PET-OMat-S (machine-learned potential) predicts that Pd substituting for Au in LuAu2In [Fm-3m] (1 in 16) has a substitution energy E_sub of -0.42 eV.
DFT (LDA) gives an iron-on-niobium substitution in Ba1 Nb2 O6 Sr1 [#139] (substituted fraction x = 1/6) (remark: doubtful) a substitution energy E_sub of 3.13 eV.
optB88-vdW gives a sulfur-on-nitrogen substitution in rock salt hafnium nitride (substituted fraction x = 1/16) (remark: doubtful: it includes the strain energy of another functional's geometry) a substitution energy E_sub of 3.37 eV.
DFT-PBE gives a germanium-on-silicon substitution in La1 Ru1 Si1 [#129] (substituted fraction x = 1/8) a substitution energy E_sub of 0.32 eV.